Calculated properties

CrHfO5 [Pnma]
functional: r²SCAN+rVV10
calculated E_g^dir: 1.69 eV

BrF5 [Pnma]
functional: HSE06
calculated E_g^dir: 5.45 eV